First-principles data

Crystal & Symmetry & Case & Functional & Remark & Result \\
\hline
amorphous Ta$_2$O$_5$ with one added Ga atom & - & charge state +1, E$_F$ at midgap, averaged over the lowest-energy site of each cell & r2SCAN meta-GGA & not checked against measurements; a learned potential made the glass & solution energy (against bulk Ga) -0.51 eV; solution energy (against a free Ga atom) -3.35 eV \\
amorphous Al$_3$O$_3$N with one added Mo atom & - & charge state +4, E$_F$ at midgap, averaged over the lowest-energy site of each cell & DD-PBE0 on r2SCAN geometries & not checked against measurements; a learned potential made the glass; the glass settled further in some cells & solution energy (against a free Mo atom) -1.36 eV \\
WC & P-6m2 & Au on W's site & optB86b-vdW on r2SCAN geometries & not checked against measurements & solution energy (against bulk Au and bulk W) 5.47 eV \\
Ru$_2$Al$_3$ & I4/mmm & Ta$_{Al}$ defect, most stable of the symmetry-inequivalent sites, chemical-potential limits from the pure elements or the onset of spontaneous vacancies, other compounds neglected & optB86b-vdW on r2SCAN geometries & not checked against measurements & solution energy (Ru-rich, Ta from bulk Ta) -1.26 eV; solution energy (Al-rich, Ta from bulk Ta) -0.14 eV \\
OsAl & Pm$\bar{3}$m & In$_{Os}$ defect & PBEsol on r2SCAN geometries & not checked against measurements & solution energy (against bulk In and bulk Os) 1.13 eV \\
amorphous Ni$_{50}$Ta$_{50}$ with one added Ge atom & - & inserted into the largest voids, then relaxed, average over sites & PBEsol on r2SCAN geometries & not checked against measurements; a learned potential made the glass & solution energy (against bulk Ge) -0.21 eV; solution energy at the easiest hop's saddle (against bulk Ge) 0.99 eV \\
vitreous Ta$_2$O$_5$ & - & one triplet O2 molecule, deepest energy well in a single cell, centered 3.24 Å from the closest atom of the undisturbed matrix, with a closest O–O contact of 2.95 Å & PBE0-D3(BJ) on r2SCAN+rVV10 geometries & not checked against measurements; a learned potential made the glass; the search can miss sites where the gas takes an electron or reacts & solution energy (from the free gas, negative if bound) -0.26 eV \\
an extra Ru atom in amorphous La2Hf2O7 & - & charge +2, Fermi level at mid-gap, mean over cells' lowest sites & r2SCAN+rVV10 on r2SCAN geometries & not checked against measurements; a learned potential made the glass; the glass settled further in some cells & solution energy (against bulk Ru) 2.51 eV; solution energy (against a free Ru atom) -4.16 eV \\
TiSi$_2$ (titanium disilicide) & Cmcm & nitrogen trapped by the titanium vacancy, N with 3 Si and 1 Ti neighbors, including Ti vacancy formation, chemical potentials from gaseous N$_2$ for N and the pure element for Ti & r2SCAN+rVV10 on rescaled r2SCAN geometries & not checked against measurements & solution energy (without zero-point energy) 2.94 eV; solution energy (with zero-point energy from r2SCAN) 2.98 eV \\
an extra Co atom in amorphous SiOₓ with x = 1.5 & - & charge -1, Fermi level at mid-gap, mean over cells' lowest sites & r2SCAN+rVV10 on r2SCAN geometries & not checked against measurements; the glass is a bond-switching model & solution energy (against bulk Co) 2.44 eV; solution energy (against a free Co atom) -2.45 eV \\
MoC & P-6m2 & In on Mo's site, rich limits set by the pure elements or spontaneous vacancies, ignoring other compounds & RPBE on r2SCAN geometries & not checked against measurements & solution energy (Mo-rich, In from bulk In) 5.24 eV; solution energy (C-rich, In from bulk In) 4.87 eV \\
Ni$_3$Si (trinickel silicide) & Pm$\bar{3}$m & Fe$_{Si}$ defect & optB86b-vdW on r2SCAN geometries & not checked against measurements & solution energy (against bulk Fe and bulk Si) 1.90 eV \\
NbN & P-6m2 & O trapped at a vacancy of Nb, O next to 2 Nb and 4 N, including the vacancy's formation, O taken from H2O with release of H2, removed Nb referred to the pure element & PBEsol on rescaled r2SCAN geometries & not checked against measurements & solution energy (without zero-point energy) 5.65 eV; solution energy (with zero-point energy from r2SCAN) 5.45 eV \\
amorphous TiSi$_2$O$_6$ with one added Rh atom & - & charge state -1, E$_F$ at midgap, averaged over the lowest-energy site of each cell & r2SCAN+rVV10 on r2SCAN geometries & not checked against measurements; a learned potential made the glass & solution energy (against bulk Rh) 3.92 eV; solution energy (against a free Rh atom) -1.86 eV \\
vitreous Y$_2$O$_3$ & - & one He atom, most stable site in a single supercell, center 2.43 Å from the nearest unperturbed host atom, shortest guest–host distance d(He–Y) = 2.46 Å & rev-vdW-DF2 on r2SCAN+rVV10 geometries & not checked against measurements; a learned potential made the glass & solution energy (from the free gas, negative if bound) 0.18 eV \\
NbSi$_2$ (niobium disilicide) & P6$_2$22 & Zn$_{i}$ defect & PBEsol on r2SCAN geometries & not checked against measurements & solution energy (against bulk Zn) 3.34 eV \\
TiAl$_3$ (titanium trialuminide) & I4/mmm & Sc$_{Ti}$ defect, chemical potentials bounded by the elemental phases or spontaneous vacancy formation, competing compounds not considered & r2SCAN meta-GGA & not checked against measurements & solution energy (Ti-rich, Sc from bulk Sc) 0.37 eV; solution energy (Al-rich, Sc from bulk Sc) -1.37 eV \\
TaN & P-62m & Mn on Ta's site, the lowest of the inequivalent sites & r2SCAN meta-GGA & not checked against measurements; may not be converged with the cell's size & solution energy (against bulk Mn and bulk Ta) 1.57 eV \\
VSi$_2$ (vanadium disilicide) & P6$_2$22 & one B atom captured by the V monovacancy, B coordinated by 4 Si and 3 V, vacancy formation energy included, B from B$_2$H$_6$ releasing H$_2$, removed V referenced to elemental V & r2SCAN meta-GGA & not checked against measurements & solution energy (without zero-point energy) 4.29 eV; solution energy (with zero-point energy) 3.97 eV \\
Ta2AlC & P63/mmc & In on C's site & RPBE on r2SCAN geometries & not checked against measurements & solution energy (against bulk In and diamond) 9.42 eV \\
IrSi (iridium monosilicide) & Pnma & Sn$_{Ir}$ defect & RPBE on r2SCAN geometries & not checked against measurements & solution energy (against bulk Sn and bulk Ir) 2.12 eV \\
ZrB$_2$ (zirconium diboride) & P6/mmm & Os$_{Zr}$ defect & optB86b-vdW on r2SCAN geometries & not checked against measurements; may not be converged with the cell's size & solution energy (against bulk Os and bulk Zr) 5.12 eV \\
TiN (titanium mononitride) & Fm$\bar{3}$m & phosphorus trapped by the titanium vacancy, P neighboring 3 N, incl. Ti vacancy formation, μ_P from P2(g), μ_Ti from pure Ti & RPBE on rescaled r2SCAN geometries & not checked against measurements & solution energy (without zero-point energy) 5.03 eV; solution energy (with zero-point energy from r2SCAN) 5.07 eV \\
amorphous WO$_3$ with one added In atom & - & charge state +3, E$_F$ at midgap, averaged over the lowest-energy site of each cell & DD-PBE0 on r2SCAN geometries & not checked against measurements; a learned potential made the glass; the glass settled further in some cells & solution energy (against a free In atom) -8.50 eV \\